Simulation summary

## bare bixbyite Y2O3(111), reaction Y* + B(CH3)3(g) → [1 B in Y's place]* + Y(CH3)3(g) at a top Y atom (originally bonded to 5 O), 1.94 nm² cell
rev-vdW-DF2//r2SCAN+rVV10 results
remark: not checked against measurements
conversion reaction energy: 6.00 eV

## bare anatase TiO2(101), reaction Ti* + 2 Zn(CH3)2(g) → [2 Zn in Ti's place]* + Ti(CH3)4(g) at a top Ti atom (originally bonded to 5 O), 1.55 nm² cell
r2SCAN+rVV10 results
remark: not checked against measurements
conversion reaction energy: 3.24 eV